First-principles data

cubic Ag7Au [Fm-3m, No. 225] by DFT (r2SCAN) → stiffness matrix element C11 129 GPa, stiffness matrix element C12 98.8 GPa, stiffness matrix element C44 45.0 GPa
monoclinic F3O2Rh2 [C2/c, No. 15] by DFT (r2SCAN) → stiffness matrix element C46 -18.3 GPa
tetragonal N3Ti4 [I4/mmm, No. 139] by DFT (r2SCAN) → stiffness matrix element C11 368 GPa, stiffness matrix element C12 243 GPa, stiffness matrix element C13 140 GPa, stiffness matrix element C33 440 GPa, stiffness matrix element C44 147 GPa, stiffness matrix element C66 90.9 GPa
monoclinic Se4Y3 [C2/m, No. 12] by r²SCAN+rVV10 → stiffness matrix element C11 82.0 GPa, stiffness matrix element C12 37.9 GPa, stiffness matrix element C13 30.8 GPa, stiffness matrix element C22 111 GPa, stiffness matrix element C23 19.4 GPa, stiffness matrix element C33 109 GPa